Simulation summary

Calculations on InLi3(100) [I4/mmm, No. 139] (4.2 Å thick film) with DFT-PBE yield a surface energy γ of 0.58 J/m².